Calculated properties

| Formula | Symmetry | Case | Method | Remark | Result |
|---|---|---|---|---|---|
| NbRh | P4/mmm | - | DFT (PBEsol) | - | density of electronic states g(E) within roughly 0.2 eV on either side of the Fermi level 0.809 states/eV per atom; mean carrier speed at the Fermi energy 6.151 10⁵ m/s; orientationally averaged unscreened plasma frequency 7.723 eV; intraband plasma energy for polarisation parallel to the basal plane 7.662 eV; intraband plasma energy for polarisation parallel to the c axis 7.844 eV; directionally averaged resistivity–mean free path product 5.635 10⁻¹⁶ Ω m² |
| rock-salt YBi | Fm-3m | - | DFT-LDA | - | density of electronic states g(E) within roughly 0.2 eV on either side of the Fermi level 0.151 states/eV per atom; mean carrier speed at the Fermi energy 7.774 10⁵ m/s; orientationally averaged unscreened plasma frequency 2.758 eV; directionally averaged resistivity–mean free path product 49.62 10⁻¹⁶ Ω m² |
| MnNi | Amm2 | uniaxial strain ∥ [010]: +1% | DFT (r2SCAN) | - | net magnetization 0.00 μB per atom |
| Ta2AsP | Imm2 | uniaxial strain ∥ [100]: +2.25% | DFT (PBE) | doubtful | density of electronic states g(E) within roughly 0.2 eV on either side of the Fermi level 0.138 states/eV per atom |
| CuAu-ordered AlGaAs2 | - | - | GW (G0W0@PBE) | - | computed energy gap 1.40 eV |
| TaNbAsP | Imm2 | at p = 7.5 GPa | MACE-MPA-0 (machine-learned potential) | - | average volume per atom 16.0 Å^3/atom |
| CuInSTe | I2_12_12_1 | [100]–[010] shear strain: +1.2% | DFT (PBE) | - | nearest-neighbor distance averaged over all atoms 2.471 Å; minimum distance from Te to its nearest neighbors 2.630 Å; maximum first-shell Te–neighbour separation r_max 2.805 Å |
| Na2Mg2CS | P4mm | +0.75% (001) biaxial strain | DFT (PBEsol) | - | hole conductivity effective mass (directional harmonic mean) 0.884 mₑ; total energy per atom referenced to zero strain 0.544 meV/atom; average of the two in-plane principal stresses (tension taken as positive) 0.666 GPa |
| WC-type tungsten mononitride | - | under biaxial strain of +3% in the (0001) plane, other dimensions fixed | DFT (PBEsol) | - | density of electronic states g(E) within roughly 0.2 eV on either side of the Fermi level 0.525 states/eV per atom; mean carrier speed at the Fermi energy 6.821 10⁵ m/s; total energy per atom referenced to zero strain 46.12 meV/atom; average of the two in-plane principal stresses (tension taken as positive) 22.93 GPa |
| smithsonite (zinc carbonate) | - | +1.5% (10-10) biaxial strain | PET-OMat-S (machine-learned potential) | - | total energy per atom referenced to zero strain 2.713 meV/atom; average of the two in-plane principal stresses (tension taken as positive) 2.703 GPa |
| ScCu2InO4 | P-3m1 | - | WC | - | average volume per atom 13.2 Å^3/atom |
| Sn5Si3 | P-43m | - | PET-OMAD-S (machine-learned potential) | - | Vickers hardness HV from an empirical formula 3.608 GPa; longitudinal sound velocity vl (polycrystalline) 4.124 km s⁻¹; transverse wave speed cT in a polycrystalline solid 2.210 km s⁻¹; Debye temperature ΘD from the average sound velocity 239.8 K |
| MgAg4Sn | F-43m | same cell size and shape as MgCu4Sn | DFT (r2SCAN) | doubtful | density of electronic states g(E) within roughly 0.2 eV on either side of the Fermi level 0.120 states/eV per atom |
| Y2C2N4O | C2/c | -0.5% (001) biaxial strain | MACE-MPA-0 (machine-learned potential) | - | average volume per atom 12.5 Å^3/atom |
| Ga4TeSeS2 | P3m1 | -2% (0001) biaxial strain | PET-MAD-S 1.6+D3(BJ) (machine-learned potential) | - | total energy per atom referenced to zero strain 7.393 meV/atom; average of the two in-plane principal stresses (tension taken as positive) -2.535 GPa |
| NbCoPb | F-43m | +3% (110) biaxial strain | WC | - | computed minimum vertical band gap 0.788 eV |
| ZrTi3N4 | Pm-3m | uniaxial strain ∥ [001]: +2% | DFT (r2SCAN) | - | density of electronic states g(E) within roughly 0.2 eV on either side of the Fermi level 0.414 states/eV per atom |
| Ti2SiGe | C2/m | -3.6% (010) biaxial strain | WC | - | computed energy gap 0.00 eV |
| In2Al2PSb3 | Pmm2 | - | MACE-MPA-0+D3(BJ) (machine-learned potential) | - | formation energy -0.12 eV per atom |
| MgCdHg3Te5 | Imm2 | - | PET-OMat-S (machine-learned potential) | - | G_Hill 13.48 GPa; aggregate Young's modulus Y (VRH) 35.59 GPa; Hill-averaged Poisson ratio 0.320; longitudinal sound velocity vl (polycrystalline) 2.844 km s⁻¹; transverse wave speed cT in a polycrystalline solid 1.464 km s⁻¹; Debye temperature ΘD from the average sound velocity 147.3 K |
| Al2TeSe | R3m | - | PET-OMat-S+D3(BJ) (machine-learned potential) | - | elastic stiffness constant C44 8.13 GPa; Hill-averaged Poisson ratio 0.251 |
| SiGe | P6_3/mmc | - | DFT-LDA | - | density of electronic states g(E) within roughly 0.2 eV on either side of the Fermi level 0.334 states/eV per atom; mean carrier speed at the Fermi energy 11.91 10⁵ m/s; total energy with respect to the I-4m2 structure 44.55 meV/atom |
| ScZnTlC2 | P-4m2 | - | DFT (r2SCAN) | doubtful | density of electronic states g(E) within roughly 0.2 eV on either side of the Fermi level 0.121 states/eV per atom |
| TlI-type tin monosulfide | - | uniaxial strain ∥ [001]: -2.4% | rev-vdW-DF2 | - | total energy per atom referenced to zero strain 2.971 meV/atom; longitudinal stress in uniaxial tension (+) or compression (−) -1.614 GPa |
| In6Se5S | - | 2D form, uniaxial strain of -1% parallel to the shortest primitive vector | DFT (PBEsol) | - | total energy per atom referenced to zero strain 0.554 meV/atom; uniaxial membrane stress (negative in compression) -0.524 N/m |
| In2O3 (indium oxide) | R-3c | same cell size and shape as Ti2O3 | DFT-LDA | - | lowest zone-center optical phonon frequency (negative if imaginary) 96.58 cm⁻¹ |
| Mo6PtAl | Pm-3 | - | DFT (PBE) | - | formation energy -0.19 eV per atom |
| CdZn2Te3 | P3m1 | - | DFT (PBE) | - | average volume per atom 31.5 Å^3/atom |
| Li2MgHg | Fm-3m | - | DFT-LDA | - | formation energy -0.34 eV per atom |
| CoAg2NiAl4 | I4mm | - | r2SCAN+rVV10 | - | density of electronic states g(E) within roughly 0.2 eV on either side of the Fermi level 0.318 states/eV per atom |
| GeSi3C3Sn | P3m1 | uniaxial strain ∥ [1-100]: +0.5% | DFT (PBEsol) | - | a 3.364 Å; c 11.44 Å; density ρ 4.630 g/cm³; nearest-neighbor distance averaged over all atoms 1.962 Å; maximum first-shell Ge–neighbour separation r_max 2.289 Å |
| TaMoSSe3 | P3m1 | +0.5% biaxial strain in the (0001) plane | PBE+D3(BJ) | - | a 3.339 Å; c 12.47 Å; density ρ 7.527 g/cm³; nearest-neighbor distance averaged over all atoms 2.522 Å; minimum distance from Ta to its nearest neighbors 2.460 Å; maximum first-shell Ta–neighbour separation r_max 2.592 Å |